SnSe2, ultrathin sheet, biaxial strain ε_∥ = +1.2% | DFT (PBE) | energy relative to the unstrained cell: 2.716 meV/atom | mean in-plane stress, positive in tension: 0.830 N/m
hexagonal CsMgCl3, ε_biax = +0.5% in the (0001) plane | DFT (PBE) | energy relative to the unstrained cell: 0.017 meV/atom | mean in-plane stress, positive in tension: 0.146 GPa
SrInCrO4 in Pnma | PBE+U | volume: 16.3 Å³/atom
Ba2LaVO6 in I4/m, No. 87 | DFT (PBEsol) | density: 6.228 g/cm³ | mean distance to the nearest neighbour: 2.118 Å | lattice constant a: 5.936 Å | lattice constant c: 8.483 Å | mean distance from the La site to its 6 nearest neighbours: 2.347 Å
Ga3AlN2P2 in Cmm2, +1.2% biaxial strain in the (001) plane | DFT (PBEsol) | lattice constant a: 7.095 Å | lattice constant b: 7.122 Å | lattice constant c: 4.873 Å | density: 4.399 g/cm³ | mean distance to the nearest neighbour: 2.079 Å | shortest distance from N to its first shell of neighbours: 1.961 Å
NbWSe4 in C2/m | vdW-DF2 | calculated band gap: 0.00 eV
Fe in Fm-3m, No. 225 | DFT (PBE) (remark: doubtful) | bulk modulus: 287 GPa; vs expt.: Fe (bcc, Im-3m): bulk modulus 168.3 GPa
ScBSe3 in I-4m2, No. 119, ε_biax = +1.5% in the (001) plane | DFT (PBE) | energy relative to the unstrained cell: 5.225 meV/atom | mean in-plane stress, positive in tension: 2.938 GPa
MoWN2 in P3m1, No. 156 | DFT (PBEsol) | density of states within about 0.4 eV of the Fermi level: 0.450 states/eV per atom
PdCu4Al4Sn in Cm, No. 8, ε_biax = +1.5% in the (001) plane | DFT (PBEsol) (remark: doubtful: the k-mesh, or the interpolation on it, may be too coarse) | density of states within about 0.2 eV of the Fermi level: 0.247 states/eV per atom
PbSiH8 in Amm2, No. 38 | DFT (PBEsol) | formation energy: 0.27 eV/atom
Ru3Ir in P-6m2, No. 187 | DFT (PBEsol) | resistivity times mean free path, ρλ (mean over directions): 5.229 10⁻¹⁶ Ω m²
VNbCN in P3m1, No. 156 | DFT (PBE) | density of states within about 0.2 eV of the Fermi level: 0.645 states/eV per atom | mean Fermi velocity: 2.811 10⁵ m/s
Sb2S3 in R-3m | PBE+D3(BJ) | elastic constant C33: 40.79 GPa | elastic constant C44: 23.74 GPa
GeC7 in P-43m, No. 215 | HSEsol | calculated band gap: 3.34 eV
Ta4Nb2N3 in Cm, No. 8, ε_biax = -1% in the (001) plane | DFT (PBEsol) | calculated band gap: 0.00 eV